Calculated properties

Q: What does r²SCAN give for cobalt at the coincidence-lattice interface of molybdenum (110) with the oxygen-terminated (0001) face of α-quartz SiO2 (site of lowest segregation energy, one solute atom per 1.19 nm², near-coincidence match of 17:6 surface cells, in-plane rotation 4.7°, misfit accommodated by straining SiO2 -0.9% and -4.3%) (remark: an idealized interface, with no sites tried inside the SiO2; the partner has distorted)?
A: The distance between the cobalt solute and its closest molybdenum neighbor is 2.43 Å, the distance between the cobalt solute and its closest oxygen neighbor is 3.31 Å, the net Bader charge of the Co solute is -0.25 e, the m_Hirshfeld of the Co solute is 1.61 μ_B and the volume of the Voronoi polyhedron around the Co solute is 16.4 Å^3.

Task: estimate the r²SCAN result for an In atom (bonded to 5 O; to 6 O without the defect; 2.49 Å from the defect) at an O vacancy holding one H (charge +1; as H on metal; the missing O was bonded to 2 In, 1 Ga and 1 Zn; nearest metals Ga at 1.8 Å, Zn at 2.0 Å, In at 2.5 Å, In at 3.1 Å and In at 3.7 Å) in amorphous InGaZnO4 of low density (5.24 g/cm³) (remark: not checked against measurements; a learned potential made the glass; without the cell's charged background, about 0.2 eV higher per unit of positive charge; with the core hole its sign may differ).
Answer: ΔE_B(In 1s, initial state) with respect to the pristine-film In average 0.64 eV and In 1s binding energy shift in the initial-state approximation, relative to the same atom without the defect 0.21 eV

Task: estimate the PBE0-D3(BJ)//ωB97X-D3(BJ) result for the gas-phase DI process e⁻ + Sn(GeH3)Cl3 → 2e⁻ + SnCl3⁺ + GeH3 (remark: not checked against measurements).
Answer: reaction threshold energy from thermochemistry at 0 K 11.30 eV

Task: estimate the r2SCAN+rVV10 result for the reaction AsH3(g) → AsH2* + H* (dissociative adsorption; AsH2 goes to the In atom and H to the P atom) at two bonded surface atoms (bare In and bare P) on clean InP(110) surface (1.47 nm² surface cell) (remark: not checked against measurements).
Answer: initial-state adsorption energy ΔE_ads (negative if energetically favourable) -0.64 eV and energy change on forming the product from the separated reactants -1.02 eV

Task: estimate the r2SCAN+rVV10 result for an inhibitor layer of 1,2,4-triazole (bound by triazole + OH* → C2H2N3* + H2O) on amorphous SiO2 with 4.1×10¹⁴ OH/cm² (0.7 molecules per nm² in a 1.45 nm² surface cell) (remark: one patch of a glass that a learned potential made; the slab has a lower form; this layer may not form).
Answer: covered area fraction (van der Waals spheres) 0.13, widest opening diameter 11.6 Å and average elevation of the molecules' outermost atoms above the surface 2.5 Å

Task: estimate the r²SCAN result for the 102 O atoms in amorphous indium gallium zinc oxide with an atomic ratio of In:Ga:Zn = 4:1:1 (pristine, quenched model 3) (remark: not checked against measurements; a learned potential made the glass).
Answer: initial-state O 1s BE shift vs. the overall O mean, averaged over the 16 atoms with 2 In and 1 Ga nearest neighbors -0.08 eV, initial-state O 1s BE shift vs. the overall O mean, averaged over the 4 atoms with 2 In and 2 Ga nearest neighbors 0.24 eV, site-averaged initial-state O 1s core-electron binding energy (CEBE) shift in the 2 In + 1 Ga + 1 Zn coordination environment (7 sites, zero at the mean of all O) 0.28 eV, initial-state O 1s BE shift vs. the overall O mean, averaged over the 3 atoms with 2 In and 2 Zn nearest neighbors -0.04 eV, average initial-state O 1s binding energy shift of the 12 atoms coordinated by 3 In, relative to the average over all O atoms -0.36 eV and initial-state O 1s BE shift vs. the overall O mean, averaged over the 14 atoms with 3 In and 1 Ga nearest neighbors 0.01 eV

Q: What does ωB97M-V/C-PCM//B3LYP-D4 give for the reaction of HF with Si(OSiH3)3(NHSiH3) in water to give SiF(OSiH3)3 and SiH3(NH2) (1 M undissociated species in pure water, implicit solvent only) (remark: checked against only a few measurements)?
A: The G(products) − G(reactants) at 25 °C is -69.0 kJ mol⁻¹.

Task: estimate the r2SCAN-D4//ωB97X-D3(BJ) result for the dipolar dissociation (DD) channel e⁻ + GeOF2 → F⁻ + [GeOF]⁺ + e⁻ (gas phase) (remark: not checked against measurements).
Answer: reaction threshold energy from thermochemistry at 0 K 11.53 eV

Task: estimate the r²SCAN result for P21/c HfO2 co-doped with 12.5% Gd and 6.25% Si on the cation sublattice, charge-compensated by vacancies on 3.12% of O sites (relaxed lattice parameters and positions (zero stress), one Hf26Gd4Si2O62 SQS, no configurational averaging) (remark: not checked against measurements).
Answer: shortest cell edge in the pseudocubic setting 5.191 Å, intermediate-length cell edge in the pseudocubic setting 5.227 Å and length of the longest pseudocubic cell edge 5.358 Å

Task: estimate the RPBE//r2SCAN+rVV10 result for the reaction Sc* + F* + HCOOH(g) → Sc(HCOO)* + HF(g) at a top Sc atom (originally bonded to 5 F) on ScF3(100), fivefold site (surface unit cell of 1.62 nm²) (remark: not checked against measurements).
Answer: reaction energy of ligand uptake -0.22 eV

Task: estimate the ωB97X-D3(BJ) result for gaseous LaI2(OH)⁻ (doublet, anion of: hydroxodiiodolanthanum).
Answer: zero-point vibrational energy 0.343 eV, lowest harmonic frequency 26 1/cm and highest harmonic frequency ω_max 3998 1/cm

Task: estimate the r2SCAN-D4//ωB97X-D3(BJ) result for the gas-phase EI fragmentation GeClBr + e⁻ → [GeCl]⁺ + Br + 2e⁻ (remark: not checked against measurements).
Answer: reaction threshold energy from thermochemistry at 0 K 11.04 eV

Task: estimate the r2SCAN ΔSCF on r2SCAN+rVV10 geometries result for a C atom (in C2F3O2; bonded to 3 F and C) of the adsorbed product of the step OH* + CF3COOH → O2CCF3* + H2O on hydroxyl-covered monoclinic ZrO2(-111) with a bridging OH density of 4.5 × 10¹⁴ cm⁻² (at a coverage of 0.75/nm²) (remark: not checked against measurements; the product may have lower forms).
Answer: BE(C 1s) − BE(C 1s, C bonded to 3 F and C in CF3COOH gas) -1.82 eV, C 1s BE shift due to initial-state effects (ref. C bound to 3 F and C in CF3COOH vapour) -0.62 eV and C 1s BE shift due to final-state effects (ref. C bound to 3 F and C in CF3COOH vapour) -1.20 eV

Task: estimate the r2SCAN with semicore states result for an In atom (bonded to 5 O at 2.06 to 2.36 Å) in amorphous indium gallium zinc oxide with an atomic ratio of In:Ga:Zn = 1:3:2 (pristine, quenched model 4) (remark: such values missed their lab check, which had only other elements; a learned potential made the glass).
Answer: quadrupole coupling constant C_Q of ¹¹⁵In -302 MHz

Task: estimate the ωB97M-V//r2SCAN+rVV10 result for EtI adsorbed on β-Si3N4(0001) with 6.0 NH2 and 6.0 NH per nm² (molecular adsorption, coverage 0.67 nm⁻²) (remark: not checked against measurements).
Answer: electronic adsorption energy ΔE_ads, exothermic negative -0.50 eV

Task: estimate the HSE06 on r2SCAN geometries result for an In atom (neighbours O at 2.05, 2.15, 2.15, 2.16 and 2.33 Å; nearest metal In at 3.16 Å; 2.83 Å from the defect) at an O vacancy (charge +2; the missing O was bonded to 3 In; nearest metals In at 2.5 Å, In at 2.7 Å, In at 2.8 Å, In at 2.9 Å and In at 3.6 Å) in amorphous In2O3 (remark: such values missed their lab check, which had only other elements; a learned potential made the glass).
Answer: quadrupole coupling constant C_Q of ¹¹⁵In 399 MHz and quadrupolar asymmetry parameter η_Q 0.51